Task: estimate the WC result for Ta$_3$ZrC$_4$ (P-6m2, No. 187).
Answer: near-Fermi-level density of states (DOS, window half-width ≈ 0.2 eV) 0.436 states/eV per atom

Task: estimate the DFT (r2SCAN) result for TiTaAl$_6$ (C2/m, No. 12).
Answer: near-Fermi-level density of states (DOS, window half-width ≈ 0.2 eV) 0.297 states/eV per atom